Calculated properties

trigonal TlCdSbBr₆ (space group P312, no. 149), (112̄0) facet, 10.7 Å thick film / HSE / computed band gap Eg 3.68 eV
tetragonal Ca₂Pt₄ZnSn₃ (space group P4̄m2, no. 115), Znᵢ⁰, vs. pure elements, 30 atoms/cell / AM05 (remark: doubtful: it includes the strain energy of another functional's geometry) / E_form 0.86 eV
MgCd₂S₃, slab cut parallel to the (101̄0) plane, ~10 Å slab cut parallel to {211} of the cubic parent structure, with Hg occupying the outermost Cd sites / r²SCAN / VBM depth below vacuum 5.57 eV
monoclinic Mg₃Cd₃SSe₅ (space group Cm, no. 8) / PBEsol+D3(BJ) / formation energy -0.87 eV atom⁻¹